RPBE//r2SCAN+rVV10 gives the reaction 1/2 H2(g) → H(surface) on (11-20) face of 4H-SiC, initially bare, after uptake of 29.8 H per square nanometre (A = 1.07 nm² per surface cell) (remark: r2SCAN+rVV10 missed its lab check on metals; a rebuilt layer, which a real surface needn't reach) an integral reaction energy at this coverage, averaged from zero coverage of -0.54 eV and a mean reaction energy between 22.4 nm⁻² and this coverage of -0.15 eV.

r2SCAN+rVV10 predicts that the reaction N(g) → N(surface) on Ru(10-10) slab, initially bare, with N surface coverage of 17.4 atoms per square nanometre (A = 0.92 nm² per surface cell) (remark: this method missed its lab check; a rebuilt layer, which a real surface needn't reach; r2SCAN+rVV10's magnetism here may be an artefact) has an integral reaction energy at this coverage, averaged from zero coverage of -4.97 eV.

r2SCAN+rVV10 predicts that the reaction 1/2 Cl2(g) → Cl(surface) on Rh(111) slab, initially bare, with Cl surface coverage of 16.1 atoms per square nanometre (A = 0.75 nm² per surface cell) (remark: this method missed its lab check; a rebuilt layer, which a real surface needn't reach; r2SCAN+rVV10's magnetism here may be an artefact) has an integral reaction energy at this coverage, averaged from zero coverage of -1.40 eV and a mean reaction energy between 12.1 nm⁻² and this coverage of -0.80 eV.

r2SCAN+rVV10 gives the reaction 1/2 H2(g) → H(surface) on initially bare Co(0001), after adsorbing 28.5 H per nm² (0.63 nm² cell) (remark: this method missed its lab check; a lower structure may exist) an integral reaction energy at this coverage, averaged from zero coverage of -0.29 eV and a mean reaction energy between 19.0 nm⁻² and this coverage of 0.16 eV.

RPBE//r2SCAN+rVV10 gives the reaction HCl(g) → HCl(surface, split or whole) on HCl-covered rutile GeO2(110) (8.4 HCl/nm², initially bare) (A = 1.07 nm² per surface cell) (remark: not checked against measurements; sensitive to the slab's thickness) an integral reaction energy at this coverage, averaged from zero coverage of -0.21 eV and a mean reaction energy between 5.6 nm⁻² and this coverage of 0.12 eV.

rev-vdW-DF2//r2SCAN+rVV10 predicts that the reaction Cl(surface) + HF(g) → F(surface) + HCl(g) on Ge(100)-(2×1), with one Cl on each dimer atom, after replacing 3.1 Cl per nm² by F (1.28 nm² cell) (remark: r2SCAN+rVV10 missed its lab check on metals) has an integral reaction energy at this coverage, averaged from zero coverage of 0.37 eV and a mean reaction energy between 1.6 nm⁻² and this coverage of 0.36 eV.

r2SCAN+rVV10 gives the reaction F(g) → F(surface) on Si(111), with one F on each top Si atom, after adsorbing 10.4 F per nm² (1.15 nm² cell) (remark: this method missed its lab check on metals; a rebuilt layer, which a real surface needn't reach) an integral reaction energy at this coverage, averaged from zero coverage of -4.95 eV.

r2SCAN+rVV10 gives the reaction HBr(g) → Br(surface) + 1/2 H2(g) on initially bare Nb(110), after adsorbing 13.0 Br per nm² (0.92 nm² cell) (remark: this method missed its lab check; a rebuilt layer, which a real surface needn't reach) an integral reaction energy at this coverage, averaged from zero coverage of -1.93 eV.

rev-vdW-DF2//r2SCAN+rVV10 predicts that the reaction HCl(g) → HCl(surface, split or whole) on diamond(111), with one H on each top C atom, after adsorbing 1.1 HCl per nm² (A = 0.88 nm² per surface cell) (remark: r2SCAN+rVV10 missed its lab check on metals; a rebuilt layer, which a real surface needn't reach) has an integral reaction energy at this coverage, averaged from zero coverage of 2.74 eV.

rev-vdW-DF2//r2SCAN+rVV10 predicts that the reaction O(g) → O(surface) on initially bare Pd(111), after adsorbing 15.3 O per nm² (0.79 nm² cell) (remark: r2SCAN+rVV10 missed its lab check; a rebuilt layer, which a real surface needn't reach; its electronic state is in doubt; r2SCAN+rVV10's magnetism here may be an artefact) has an integral reaction energy at this coverage, averaged from zero coverage of -3.91 eV.

rev-vdW-DF2//r2SCAN+rVV10 predicts that the reaction 1/2 F2(g) → F(surface) on Ag(100) slab, initially bare, with F surface coverage of 3.0 atoms per square nanometre (A = 1.33 nm² per surface cell) (remark: r2SCAN+rVV10 missed its lab check) has an integral reaction energy at this coverage, averaged from zero coverage of -2.65 eV and a mean reaction energy between 0.8 nm⁻² and this coverage of -2.65 eV.

rev-vdW-DF2//r2SCAN+rVV10 predicts that the reaction HCl(g) → HCl(surface, split or whole) on Si0.5Ge0.5(100)-(2×1), with one H on each dimer atom, after adsorbing 3.3 HCl per nm² (1.23 nm² cell) (remark: r2SCAN+rVV10 missed its lab check on metals; a rebuilt layer, which a real surface needn't reach; one random arrangement of the alloy) has an integral reaction energy at this coverage, averaged from zero coverage of -0.82 eV and a mean reaction energy between 2.4 nm⁻² and this coverage of -0.61 eV.